Computed values

GaAlN2 (R3m) by PBE0@PBE → calculated largest Eg near the Fermi energy 4.469 eV, calculated energy gap between occupied and unoccupied states 4.469 eV
Li4 Nb1 S8 Sc2 Ta1 (C2/m, No. 12) by PET-OMAD-S (machine-learned potential) → B0 65 GPa
Cu-Pt-Ni compound Cu6PtNi (P-6m2, No. 187) by DFT (r2SCAN) → D_calc 11.04 g/cm^3, average nearest-neighbor distance 2.536 angstrom, a-axis lattice constant 5.139 angstrom, c 4.177 angstrom, avg. distance from Cu to its 12 NNs 2.565 angstrom
Ba2FeNbO6 (barium iron niobate) (P4/mmm, No. 123), fluorine incorporated on the oxygen sublattice (next to 1 Nb), x_F = 16.7% by DFT (PBE) → density of electronic states g(E) within roughly 0.4 eV on either side of the Fermi level 0.244 states/eV per atom, spin polarization P close to the Fermi level -56.38 %, M_tot per cell 3.598 μ_B, maximum spin magnetic moment on a single atom 3.255 μ_B
α-Ga2O3 (R-3c), (0001) surface, 9.0 Å film by DFT (PBEsol) → E_vac − E_CBM 4.01 eV [experiment: Ga2O3 (C2/m): electron affinity = 4 eV (approximate)]
KBiS2 (potassium bismuth sulfide) (P4/mmm, No. 123), (110) slab, 14.8 Å thin film by DFT (PBEsol) (remark: doubtful: the reference from which the result counts may be unsound) → specific surface energy 0.09 J/m^2
ordered Mg0.5Zn0.5O (P2, No. 3), gallium incorporated on the zinc sublattice (site 3 of 4), x_Ga = 25% by DFT (PBEsol) → a-axis lattice constant 5.276 angstrom, b 6.033 angstrom, c 5.294 angstrom, avg. dopant–NN distance (6 neighbors) 2.065 angstrom, volume change per atom 3.387 %
CuCrS2 (R3m), (11-20) surface, 5.2 Å film by SevenNet-l3i5 (machine-learned potential) → specific surface energy 0.52 J/m^2
PbSn2C3 (P3m1), In substituting for Sn (site 2 of 2), 1 in 8 by HSE03 → calculated largest Eg near the Fermi energy 0.527 eV, calculated energy gap between occupied and unoccupied states 0.000 eV
Cd2 S2 Se1 Zn1 (Cm, No. 8) by DFT (LDA) → E_form -0.69 eV atom⁻¹
barium tin ruthenium oxide Ba3SnRu2O9 (P-3m1, No. 164) by DFT (PBEsol) → E_form -1.98 eV atom⁻¹
ordered Ta0.5Nb0.5S2 (Cm, No. 8), free-standing 2D crystal, 1L nanosheet by PBE+D3(BJ) → cleavage energy 0.55 J/m^2